Calculations on RuFe5Pt2 (Cmmm, orthorhombic) (+2.25% shear deformation between [100] and [010]) with MACE-MPA-0 (machine-learned potential) yield a strain energy per atom of 2.406 meV atom⁻¹ and a shear stress of 2.579 GPa.
With CHGNet 0.3.0 (machine-learned potential), we obtain for Ag2Cu3NiSn2 (Amm2, orthorhombic) (ε_biax = -2% in the (001) plane) a strain energy per atom of 2.596 meV atom⁻¹ and a mean biaxial stress (tension positive) of -1.393 GPa.
With MACE-MPA-0 (machine-learned potential), we obtain for Pt2ZnAg (P4/mmm, tetragonal) (under biaxial strain of -3% in the (001) plane, other dimensions fixed) a strain energy per atom of 33.10 meV atom⁻¹ and a mean biaxial stress (tension positive) of -12.43 GPa.
Calculations on CaSc2Si2O8 (P-3c1) (-0.8% biaxial strain in the (0001) plane) with rigid-ion Morse (force field) yield a strain energy per atom of 1.009 meV atom⁻¹ and a mean biaxial stress (tension positive) of -1.374 GPa.
With PET-OMat-S (machine-learned potential), we obtain for MgMnF4 (Cmmm) (+3% uniaxial strain along [010]) a strain energy per atom of 4.815 meV atom⁻¹ and an applied uniaxial stress (σ > 0 for tension) of 3.999 GPa.
Calculations on LiCuIn2Se4 (I-4, tetragonal) (ε_biax = -3.6% in the (001) plane) with GGA-PBE yield a strain energy per atom of 10.80 meV atom⁻¹ and a mean biaxial stress (tension positive) of -1.908 GPa.
With PET-OMat-S (machine-learned potential), we obtain for zincblende zinc(II) sulfide (F-43m, cubic) (ε_biax = -1% in the (111) plane) a strain energy per atom of 1.849 meV atom⁻¹ and a mean biaxial stress (tension positive) of -1.508 GPa.
With PBE+D4, we obtain for cubic perovskite cesium cadmium fluoride (Pm-3m, cubic) (+2.4% shear deformation between [001] and [110]) a strain energy per atom of 0.745 meV atom⁻¹ and a shear stress of 0.528 GPa.
With SevenNet-0 (machine-learned potential), we obtain for GeSi5 (I-4m2) (-2.25% biaxial strain in the (001) plane, other dimensions held) a strain energy per atom of 14.00 meV atom⁻¹ and a mean biaxial stress (tension positive) of -4.945 GPa.
With MACE-MPA-0 (machine-learned potential), we obtain for FeSi-type ruthenium monosilicide (P213, cubic) (ε_biax = -0.75% in the (110) plane) a strain energy per atom of 1.981 meV atom⁻¹ and a mean biaxial stress (tension positive) of -3.287 GPa.
With PBE+D3(BJ), we obtain for 2H-gallium(II) sulfide (ε_biax = +1% in the (0001) plane) a strain energy per atom of 1.534 meV atom⁻¹ and a mean biaxial stress (tension positive) of 1.284 GPa.
With r²SCAN, we obtain for zinc-blende CdTe (F-43m) (+2.4% uniaxial strain along [111], other dimensions held) a strain energy per atom of 3.676 meV atom⁻¹ and an applied uniaxial stress (σ > 0 for tension) of 1.565 GPa.
Calculations on orthorhombic iron disulphide ([001] axis strained uniaxially by -0.8%) with GGA-PBE yield a strain energy per atom of 0.753 meV atom⁻¹ and an applied uniaxial stress (σ > 0 for tension) of -2.194 GPa.
With PET-OMat-S (machine-learned potential), we obtain for Ta2NbSi6 (C222, orthorhombic) (ε_biax = +0.8% in the (100) plane) a strain energy per atom of 2.435 meV atom⁻¹ and a mean biaxial stress (tension positive) of 3.252 GPa.
With GGA-PBE, we obtain for CsYCdSe3 (Cmcm) (+1% biaxial strain in the (010) plane) a strain energy per atom of 1.180 meV atom⁻¹ and a mean biaxial stress (tension positive) of 0.638 GPa.
With GGA-PBE, we obtain for Ga3SbS4 (I4/mmm) (-4.5% biaxial strain in the (001) plane) a strain energy per atom of 40.21 meV atom⁻¹ and a mean biaxial stress (tension positive) of -7.927 GPa.
With GGA-PBE, we obtain for potassium tetrabromoplatinate (P4/mmm, tetragonal) (under biaxial strain of +2.4% in the (001) plane, other dimensions fixed) a strain energy per atom of 3.023 meV atom⁻¹ and a mean biaxial stress (tension positive) of 0.572 GPa.
With Stillinger-Weber (force field), we obtain for Hg2SSe (P3m1, trigonal) (ε_biax = +2.4% in the (0001) plane) a strain energy per atom of 9.131 meV atom⁻¹ and a mean biaxial stress (tension positive) of 2.253 GPa.
With PET-OMAD-S (machine-learned potential), we obtain for luzonite-type In3GaAs4 (P-43m) (-4.5% uniaxial strain along [110]) a strain energy per atom of 13.16 meV atom⁻¹ and an applied uniaxial stress (σ > 0 for tension) of -3.508 GPa.
With MACE-MPA-0 (machine-learned potential), we obtain for Cr2TeO6 (P42/mnm, tetragonal) (under biaxial strain of +1.5% in the (001) plane, other dimensions fixed) (remark: not the ground state) a strain energy per atom of 5.828 meV atom⁻¹ and a mean biaxial stress (tension positive) of 5.507 GPa.
With DFT-LDA, we obtain for LaAgSTe (P21/c, monoclinic) (ε_biax = -0.8% in the (010) plane) a strain energy per atom of 1.123 meV atom⁻¹ and a mean biaxial stress (tension positive) of -0.944 GPa.
Calculations on CdZnO2 (P-4m2, tetragonal) (ε_biax = +1.2% in the (001) plane) with DFT-LDA yield a strain energy per atom of 0.564 meV atom⁻¹ and a mean biaxial stress (tension positive) of 0.567 GPa.
Calculations on In2AsP (P-4m2, tetragonal) (ε_biax = +2.4% in the (001) plane) with r²SCAN yield a strain energy per atom of 7.942 meV atom⁻¹ and a mean biaxial stress (tension positive) of 1.911 GPa.
Calculations on InGaN2 (P3m1) (+4.5% biaxial strain in the (0001) plane, other dimensions held) with MACE-MPA-0 (machine-learned potential) yield a strain energy per atom of 44.15 meV atom⁻¹ and a mean biaxial stress (tension positive) of 10.39 GPa.